{"compound": "amorphous GeSe", "system": "reaction Ge-Ge + H2S → Ge-SH + H-Ge of one molecule with one Ge-Ge bond, at one 2.72 Å bond picked as typical, with the attacked Ge bonded to 2 Se and 1 Ge, and the leaving Ge to 2 Se and 2 Ge at angles of 114°, 115° and 127° to the bond", "method": "transition-state theory on r2SCAN+rVV10", "remark": "not checked against measurements; a learned potential made the glass; other bonds change too; includes a lasting rearrangement of the glass; no tunnelling or back reaction", "log₁₀ k_eff (effective rate per bond in s⁻¹, equilibrium with 1 bar gas, 400 °C)": -4.2, "log₁₀ k_eff (effective rate per bond in s⁻¹, equilibrium with 1 bar gas, 900 °C)": -0.1}
{"compound": "CaMgSi2O6 with an amorphous structure", "system": "reaction Si-O + HF → Si-F + H-O of one molecule with one Si-O bond, single site picked for low TS energy, d(Si–O) = 1.62 Å, attacked Si coordination 4 O, leaving O coordination 1 Si + 2 Mg, angles to the bond at that O = 110°, 120°", "method": "transition-state theory on r2SCAN+rVV10", "remark": "not checked against measurements; a learned potential made the glass; other bonds change too; the search is unsure in glasses with a metal; the highest of 2 saddles; the attacked bond doesn't fully break; no tunnelling or back reaction", "log₁₀ k_eff (effective rate per bond in s⁻¹, equilibrium with 1 bar gas, 400 °C)": 8.9, "log₁₀ k_eff (effective rate per bond in s⁻¹, equilibrium with 1 bar gas, 900 °C)": 7.6}